{"compound": "Nb4N3", "space_group": "I4/mmm", "system": "aluminum diffusion via vacancies, Nb-site substitutional–vacancy pair, vacancy also on the Nb site", "method": "DFT (r2SCAN)", "remark": "not checked against measurements", "vacancy–solute binding energy, positive for attraction [eV]": 0.19}